When PtS2Se2Ti (P-3m1, no. 164) is calculated with GFN1-xTB (tight binding) (remark: doubtful: it relaxed to a cell whose proportions differ from the given one's by over 8%), the lowest optical phonon at the zone centre (negative if imaginary) is -28.94 cm⁻¹.
We ran PBEsol on Ba3SrTe4 (Pm-3m, no. 221) (-1% [110] uniaxial strain) and found that its lowest optical phonon at the zone centre (negative if imaginary) is 39.70 cm⁻¹, its mean electronic relative permittivity is 6.277 and its long-wavelength refractive index (mean over directions) is 2.506.
We ran PBEsol on AlCa3 (Fm-3m, no. 225) and found that its lowest optical phonon at the zone centre (negative if imaginary) is 126.0 cm⁻¹.
When GeMg2O6Sn (R3, no. 146) is calculated with SevenNet-0+D3(BJ) (machine-learned potential), the lowest optical phonon at the zone centre (negative if imaginary) is 162.9 cm⁻¹.
We ran MACE-MPA-0 (machine-learned potential) on KLiO8I2 (R-3m) and found that its lowest optical phonon at the zone centre (negative if imaginary) is -64.26 cm⁻¹.
When CNbTa (P-3m1, no. 164) ((11-20) biaxial strain, ε = +0.75%) is calculated with PBE, the lowest optical phonon at the zone centre (negative if imaginary) is 72.22 cm⁻¹.
When BiSbSe3 (R3m) is calculated with PBE+D3(BJ), the lowest optical phonon at the zone centre (negative if imaginary) is 48.77 cm⁻¹.
We ran SevenNet-l3i5 (machine-learned potential) on NaLaTa2O7 (P4/mmm) and found that its lowest optical phonon at the zone centre (negative if imaginary) is -118.0 cm⁻¹.
We ran PBE on zinc tin arsenide (ZnSnAs2) (P-4m2, no. 115) and found that its lowest optical phonon at the zone centre (negative if imaginary) is 58.81 cm⁻¹.
When La2O6PbTi (R-3, no. 148) is calculated with MACE-MPA-0+D3(BJ) (machine-learned potential), the lowest optical phonon at the zone centre (negative if imaginary) is 67.50 cm⁻¹.
When an isolated sheet of SeTeW is calculated with PET-OMat-S (machine-learned potential), the lowest optical phonon at the zone centre (negative if imaginary) is 136.0 cm⁻¹.
When CdHgSSe (P3m1, no. 156) ((0001) biaxial strain, ε = -3%) is calculated with PBEsol, the lowest optical phonon at the zone centre (negative if imaginary) is 26.12 cm⁻¹.
When Pt2S2SeTe (P3m1, no. 156) is calculated with rVV10, the lowest optical phonon at the zone centre (negative if imaginary) is -202.7 cm⁻¹.
We ran GFN1-xTB (tight binding) on SnGe3 (P-6m2) and found that its lowest optical phonon at the zone centre (negative if imaginary) is 28.68 cm⁻¹.
When MnP2Ti (P-3m1, no. 164) is calculated with PET-OMat-S (machine-learned potential), the lowest optical phonon at the zone centre (negative if imaginary) is 220.3 cm⁻¹.
When SnYZn (Imma, no. 74) is calculated with PBEsol, the lowest optical phonon at the zone centre (negative if imaginary) is 34.83 cm⁻¹.
When tungsten disulphide (WS2) (P6_3/mmc, no. 194) ((0001) biaxial strain, ε = +2.4%) is calculated with r2SCAN+D3(BJ)-ATM, the lowest optical phonon at the zone centre (negative if imaginary) is 23.02 cm⁻¹.
We ran PBE on wurtzite aluminum antimonide ((11-20) biaxial strain, ε = +2.4%) and found that its lowest optical phonon at the zone centre (negative if imaginary) is 50.33 cm⁻¹.
We ran LDA on silver sulfide bromide (Ag3SBr) (R32, no. 155) and found that its lowest optical phonon at the zone centre (negative if imaginary) is -58.24 cm⁻¹.
When CaMn3Te4 (P-3m1, no. 164) is calculated with PET-OMat-S (machine-learned potential) (remark: not the ground state), the lowest optical phonon at the zone centre (negative if imaginary) is 50.28 cm⁻¹.
When Hg4S5Se3Zn4 (Cm, no. 8) is calculated with MACE-MPA-0 (machine-learned potential), the lowest optical phonon at the zone centre (negative if imaginary) is 23.41 cm⁻¹.
When C40 chromium disilicide is calculated with PBE, the lowest optical phonon at the zone centre (negative if imaginary) is 201.8 cm⁻¹.
When Sb2Te3 (R-3m) (-3% biaxial strain in the (0001) plane) is calculated with r2SCAN+rVV10, the lowest optical phonon at the zone centre (negative if imaginary) is 48.24 cm⁻¹.
We ran PET-OMat-S (machine-learned potential) on BiAlS3 (P21/m) and found that its lowest optical phonon at the zone centre (negative if imaginary) is 42.19 cm⁻¹.
We ran PBEsol on Na2CO3 (C2/m) and found that its lowest optical phonon at the zone centre (negative if imaginary) is -72.25 cm⁻¹, its mean electronic relative permittivity is 2.376 and its long-wavelength refractive index (mean over directions) is 1.542. Measurements on it find a refractive index of 1.535 (powder).
We ran PBEsol+D3 on t-tellurium (+1.5% biaxial strain parallel to (0001), zero out-of-plane strain) and found that its lowest optical phonon at the zone centre (negative if imaginary) is 84.66 cm⁻¹.
We ran SevenNet-l3i5 (machine-learned potential) on molybdenum phosphide (MoP) (P-6m2, no. 187) ((0001) biaxial strain, ε = -2.4%) and found that its lowest optical phonon at the zone centre (negative if imaginary) is 341.7 cm⁻¹.
We ran PBEsol on Ba2ZrTiO6 (Fm-3m) and found that its lowest optical phonon at the zone centre (negative if imaginary) is 112.5 cm⁻¹, its mean electronic relative permittivity is 5.688, its long-wavelength refractive index (mean over directions) is 2.385 and its birefringence (extraordinary less ordinary index) is 0.000.
When MnSb2V (P-3m1, no. 164) is calculated with SevenNet-0 (machine-learned potential), the lowest optical phonon at the zone centre (negative if imaginary) is 105.5 cm⁻¹.
We ran PET-OMat-S (machine-learned potential) on barium sulphide (BaS) (P6_3/mmc, no. 194) and found that its lowest optical phonon at the zone centre (negative if imaginary) is 44.94 cm⁻¹.
We ran EAM (force field) on Co9TaTiW (P4mm, no. 99) and found that its lowest optical phonon at the zone centre (negative if imaginary) is 85.57 cm⁻¹.
When CdMg2O8Zn5 (Cm, no. 8) is calculated with MACE-MPA-0 (machine-learned potential), the lowest optical phonon at the zone centre (negative if imaginary) is 53.90 cm⁻¹.